Computed values

Within HSE06, the V<sub>Si</sub>–O<sub>C</sub> complex in zincblende carborundum (3C polytype, charge -1, spin 1/2, about Cs symmetry, nucleus: C with 3 Si at 1.78 to 1.80 Å, 3.31 Å from the atom with the most spin, mean of 2 alike) is found to have an isotropic ¹³C hyperfine coupling constant of 26.4 MHz, a ¹³C anisotropic hyperfine parameter b (A∥ = a + 2b) of 6.31 MHz, an integrated spin magnetization in the atom's Voronoi volume of 0.067 electrons, a s-projected spin magnetization within the atom's PAW sphere of 0.005 electrons and a net p-electron spin within the atom's projector augmented-wave sphere of 0.035 electrons.